formula & system & theory & remark & result \\
\hline
reaction Mo(CH2CHCH2)Cp(CO)* → MoCp(CO)* + CH2CHCH2* on Mo(111) & - & optB88-vdW//rev-vdW-DF2 & this method puts whole depositions too far uphill & reaction energy (each species adsorbed separately) -0.31 eV \\
uncovered Ru(0001) surface & reaction Et* → CH2=CH2* + H* (ligand's decomposition on a metal; following C2H6 → Et* + H), 1.01 nm² cell & RPBE//r2SCAN+rVV10 & not checked against measurements & reaction energy 0.00 eV; reaction energy (to the product, at the best site found) -0.18 eV \\